Computed values

According to DFT-r2SCAN, orthorhombic inverse perovskite Sr$_3$SiO has a bulk modulus of 50 GPa. At the DFT-r2SCAN level, TcTa$_3$ThY$_{11}$O$_{28}$ (P1, No. 1) shows a bulk modulus of 149 GPa. At the DFT-r2SCAN level, Cu$_2$BaSi$_2$ (I4/mmm, No. 139) shows a bulk modulus of 81 GPa. At the DFT-r2SCAN level, tetragonal Ni$_2$BaAs$_2$ (I4/mmm, No. 139) shows a bulk modulus of 70 GPa. At the DFT-r2SCAN level, magnesium dimolybdate (Pa$\bar{3}$, No. 205) shows a bulk modulus of 30 GPa. At the DFT-PBEsol level, Hf4Ti2Ta6Re3Au4 (Cmmm) shows a bulk modulus of 192 GPa. Experiment gives RuO2 (rutile, P42/mnm) a bulk modulus of 270 GPa (isothermal). According to r2SCAN+rVV10, ruthenium oxide (Pnma, No. 62) has a bulk modulus of 111 GPa. According to DFT-r2SCAN, CoThGe$_2$ (Cmcm, No. 63) has a bulk modulus of 131 GPa. At the DFT-r2SCAN level, AlMoP$_3$O$_{12}$ (R$\bar{3}$, No. 148) shows a bulk modulus of 68 GPa. According to DFT-r2SCAN, lanthanum orthotantalate (P2/c, No. 13) has a bulk modulus of 146 GPa. According to DFT-r2SCAN, Pd$_3$Sb (Pm$\bar{3}$m, No. 221) has a bulk modulus of 159 GPa. According to r2SCAN+rVV10, RbPaO3 (Pm-3m) has a bulk modulus of 147 GPa. At the DFT-r2SCAN level, PdHg$_2$Ag$_2$F$_{18}$ (P$\bar{3}$, No. 147) shows a bulk modulus of 18 GPa. According to DFT-r2SCAN, LiBaMgAlSiN4 (I-4) has a bulk modulus of 126 GPa. At the DFT-r2SCAN level, Cu7Ag (Pmmm) shows a bulk modulus of 151 GPa. At the DFT-r2SCAN level, Ba2ZrTaO6 (Fm-3m) shows a bulk modulus of 177 GPa.